DFT results

formula & space group & method & r.m.s. amplitude of thermal vibration of Sr along the c-axis at T = 298 K [Å] & 298 K rms displacement ⟨u_⊥c²⟩^(1/2) of strontium atoms [Å] & r.m.s. amplitude of thermal vibration of Ca along the c-axis at T = 298 K [Å] & 298 K rms displacement ⟨u_⊥c²⟩^(1/2) of calcium atoms [Å] & r.m.s. amplitude of thermal vibration of Pt along the c-axis at T = 298 K [Å] & 298 K rms displacement ⟨u_⊥c²⟩^(1/2) of platinum atoms [Å] \\
\hline
ordered Sr₃.₅Ca₀.₅PtO₆ & R32, rhombohedral & DFT (r2SCAN) & 0.076 & 0.078 & 0.065 & 0.080 & 0.053 & 0.057 \\